[rev-vdW-DF2] bare Cu2O(111), ordered monolayer of the phosphonic acid C2H7O3P (R-PO(OH)2 → RPO3H* + H*, R = ethyl, H* on a surface anion), 3.23 molecules per nm², 1 per cell (remark: this kind of calculation missed its lab check; a non-stoichiometric surface may be more stable; includes a rearrangement of the surface): monolayer thickness (top atom of the uncoated surface to top atom of the molecules, excluding H) = 4.1 Å